DFT results

formula & space group & method & atomic volume [Å3/atom] \\
\hline
ordered RuAl1.5Ga0.5 & C2 & TPSS & 13.9 \\